First-principles data

[DFT (r2SCAN)] MgZr2Rh (space group P4mm, tetragonal): near-Fermi-level density of states (DOS, window half-width ≈ 0.2 eV) = 0.464 states/eV per atom, Fermi-surface average of vF = 4.213 10⁵ m/s, intraband plasma frequency ωp (isotropic average) = 3.509 eV, Drude ħω_p (ab-plane component) = 3.644 eV, intraband plasma energy for polarisation parallel to the c axis = 3.223 eV, ⟨ρλ⟩ (orientational average) = 20.36 10⁻¹⁶ Ω m²
[r2SCAN-L] HfAu2Mg (space group P4/mmm, tetragonal): near-Fermi-level density of states (DOS, window half-width ≈ 0.2 eV) = 0.706 states/eV per atom, Fermi-surface average of vF = 5.029 10⁵ m/s
[DFT (PBEsol)] Co4Ti3Al (space group Im-3m, cubic): near-Fermi-level density of states (DOS, window half-width ≈ 0.2 eV) = 0.867 states/eV per atom, spin polarisation near the Fermi level = 24.49 %, polycrystalline shear modulus in the Voigt-Reuss-Hill approximation = 73.67 GPa, Hill Young's modulus EH = 195.1 GPa, C11 = 260.7 GPa, C12 = 147.0 GPa
[WC] YPdP (space group P6_3/mmc, hexagonal) (remark: doubtful): near-Fermi-level density of states (DOS, window half-width ≈ 0.2 eV) = 0.363 states/eV per atom
[DFT (PBEsol)] MnPdNi2 (space group P4/mmm, tetragonal): near-Fermi-level density of states (DOS, window half-width ≈ 0.2 eV) = 1.022 states/eV per atom, Fermi-surface average of vF = 2.722 10⁵ m/s, spin polarisation near the Fermi level = 5.08 %, polycrystalline shear modulus in the Voigt-Reuss-Hill approximation = 95.85 GPa, Hill Young's modulus EH = 246.5 GPa, C11 = 274.0 GPa
[DFT (PBEsol)] La2Ag2SiGa (space group P3m1, trigonal): near-Fermi-level density of states (DOS, window half-width ≈ 0.2 eV) = 0.852 states/eV per atom, polycrystalline shear modulus in the Voigt-Reuss-Hill approximation = 28.42 GPa, Hill Young's modulus EH = 75.58 GPa, C11 = 134.5 GPa, C12 = 69.03 GPa, C13 = 58.91 GPa
[hybrid DFT (HSE06)] SrCa2LaNi (space group P4/mmm, tetragonal), -1.5% equibiaxial strain in (100): near-Fermi-level density of states (DOS, window half-width ≈ 0.2 eV) = 0.542 states/eV per atom, E(ε) − E(0) = 3.596 meV atom⁻¹, mean biaxial stress (tension positive) = -1.063 GPa
[DFT (r2SCAN)] SrPdAl3 (space group I4mm), +3.38% shear strain between [001] and [110]: near-Fermi-level density of states (DOS, window half-width ≈ 0.2 eV) = 0.415 states/eV per atom, E(ε) − E(0) = 3.100 meV atom⁻¹, shear stress component = 1.449 GPa
[hybrid DFT (HSE06)] Pb4PtS4Se (space group R-3m, rhombohedral) (remark: doubtful): near-Fermi-level density of states (DOS, window half-width ≈ 0.2 eV) = 0.267 states/eV per atom
[DFT (r2SCAN)] NbPtSi (space group P4/nmm, tetragonal): near-Fermi-level density of states (DOS, window half-width ≈ 0.2 eV) = 0.476 states/eV per atom, intraband plasma frequency ωp (isotropic average) = 4.216 eV, Drude ħω_p (ab-plane component) = 3.543 eV, intraband plasma energy for polarisation parallel to the c axis = 5.312 eV, ⟨ρλ⟩ (orientational average) = 15.09 10⁻¹⁶ Ω m², (ρλ)_ab = 20.24 10⁻¹⁶ Ω m²
[TPSS] Ni2Bi (space group Fd-3m, cubic): near-Fermi-level density of states (DOS, window half-width ≈ 0.2 eV) = 0.661 states/eV per atom, spin polarisation near the Fermi level = 3.85 %, highest spin moment of any atom = 0.382 Bohr magnetons
[hybrid DFT (HSE06)] RuRhZnSn (space group F-43m, cubic): near-Fermi-level density of states (DOS, window half-width ≈ 0.2 eV) = 0.225 states/eV per atom, Fermi-surface average of vF = 10.03 10⁵ m/s
[hybrid DFT (HSE06)] BaAuZn2Si (space group I4mm): near-Fermi-level density of states (DOS, window half-width ≈ 0.2 eV) = 0.314 states/eV per atom
[r2SCAN+rVV10] NiRuAl2 (space group I-4m2, tetragonal): near-Fermi-level density of states (DOS, window half-width ≈ 0.2 eV) = 0.933 states/eV per atom, Fermi-surface average of vF = 2.358 10⁵ m/s
[hybrid DFT (HSE06)] ZrVC (space group P2_1/m, monoclinic): near-Fermi-level density of states (DOS, window half-width ≈ 0.2 eV) = 0.481 states/eV per atom
[hybrid DFT (HSE06)] Ag4Al3 (space group Immm), +2% biaxial strain in the (001) plane, other dimensions held: near-Fermi-level density of states (DOS, window half-width ≈ 0.2 eV) = 0.245 states/eV per atom, E(ε) − E(0) = 7.164 meV atom⁻¹, mean biaxial stress (tension positive) = 3.220 GPa
[r2SCAN+SOC] ZrCu3 (space group P63/mmc): near-Fermi-level density of states (DOS, window half-width ≈ 0.2 eV) = 0.703 states/eV per atom
[r2SCAN+SOC] TaTiMo2P4 (space group Pmm2, orthorhombic): near-Fermi-level density of states (DOS, window half-width ≈ 0.2 eV) = 0.332 states/eV per atom
[DFT (PBEsol)] Pb2CaSbBr2Cl (space group P4/mmm): near-Fermi-level density of states (DOS, window half-width ≈ 0.2 eV) = 0.131 states/eV per atom, polycrystalline shear modulus in the Voigt-Reuss-Hill approximation = 14.00 GPa, Hill Young's modulus EH = 37.11 GPa, C11 = 84.92 GPa, C12 = 14.43 GPa, C13 = 10.96 GPa
[DFT (r2SCAN)] MgAgInAl (space group Cm, monoclinic), cell parameters taken from MgAgInGa: near-Fermi-level density of states (DOS, window half-width ≈ 0.2 eV) = 0.256 states/eV per atom, Fermi-surface average of vF = 10.47 10⁵ m/s, intraband plasma frequency ωp (isotropic average) = 6.352 eV, ⟨ρλ⟩ (orientational average) = 14.12 10⁻¹⁶ Ω m²
[DFT (r2SCAN)] NiB (space group Cmcm, orthorhombic), sheared by +4.5% between the [100] and [010] axes: near-Fermi-level density of states (DOS, window half-width ≈ 0.2 eV) = 0.272 states/eV per atom, Fermi-surface average of vF = 4.835 10⁵ m/s, E(ε) − E(0) = 6.873 meV atom⁻¹, shear stress component = 6.205 GPa
[HSE03] Cu2Zn3 (space group P-3m1, trigonal): near-Fermi-level density of states (DOS, window half-width ≈ 0.2 eV) = 0.318 states/eV per atom
[rev-vdW-DF2] Rh5Sn3 (space group Cmmm): near-Fermi-level density of states (DOS, window half-width ≈ 0.2 eV) = 0.560 states/eV per atom
[DFT (PBEsol)] Ni2PdSn (space group P63/mmc): near-Fermi-level density of states (DOS, window half-width ≈ 0.2 eV) = 0.660 states/eV per atom, polycrystalline shear modulus in the Voigt-Reuss-Hill approximation = 36.54 GPa, Hill Young's modulus EH = 102.3 GPa, C11 = 235.2 GPa, C12 = 189.9 GPa, C13 = 95.69 GPa
[GAM] BaAu4ZnIn (space group I-4m2): near-Fermi-level density of states (DOS, window half-width ≈ 0.2 eV) = 0.383 states/eV per atom
[DFT (PBEsol)] Ba2N2I (space group C2/c, monoclinic): near-Fermi-level density of states (DOS, window half-width ≈ 0.2 eV) = 0.449 states/eV per atom
[DFT (r2SCAN)] Ca2HfZrSbP3 (space group Pm), at 2 GPa: near-Fermi-level density of states (DOS, window half-width ≈ 0.2 eV) = 0.143 states/eV per atom
[r2SCAN+SOC] Ag3BiTe4 (space group C2/m, monoclinic): near-Fermi-level density of states (DOS, window half-width ≈ 0.2 eV) = 0.380 states/eV per atom
[DFT (PBEsol)] CuAl6 (space group C2/m, monoclinic): near-Fermi-level density of states (DOS, window half-width ≈ 0.2 eV) = 0.374 states/eV per atom
[DFT (r2SCAN)] Ge4C (space group R3m, rhombohedral): near-Fermi-level density of states (DOS, window half-width ≈ 0.2 eV) = 0.095 states/eV per atom
[hybrid DFT (HSE06)] fluorite-type CoSi2 (space group Fm-3m, cubic), sheared by +6.75% between the [110] and [001] axes: near-Fermi-level density of states (DOS, window half-width ≈ 0.2 eV) = 0.268 states/eV per atom, Fermi-surface average of vF = 9.269 10⁵ m/s, E(ε) − E(0) = 17.25 meV atom⁻¹, shear stress component = 6.189 GPa
[LDA (VWN)] HfPd5Zn (space group P4/mmm, tetragonal): near-Fermi-level density of states (DOS, window half-width ≈ 0.2 eV) = 0.540 states/eV per atom